First-principles data

hexagonal cadmium(II) telluride, +0.8% biaxial strain in the (10-10) plane
functional: GLLB-SC
hole mass (harmonic mean over directions): 0.242 m_e
experimental value: unstrained CdTe (zincblende, F-43m): hole mass = 0.66 m_e (77 K)

BaCa3Te4 [Cmmm]
functional: r2SCAN meta-GGA
hole mass (harmonic mean over directions): 0.370 m_e
shear modulus (Hill average): 23.09 GPa
Young's modulus (Hill average): 57.39 GPa
Poisson's ratio (Hill average): 0.243
longitudinal speed of sound in a polycrystal: 3.889 km/s

MgCdZn$_{2}$O$_{4}$ [R3m]
functional: DFT-LDA
hole mass (harmonic mean over directions): 0.516 m_e

Na$_{2}$InGaTe$_{4}$ [Amm2]
functional: r2SCAN meta-GGA
remark: doubtful
hole mass (harmonic mean over directions): 1.030 m_e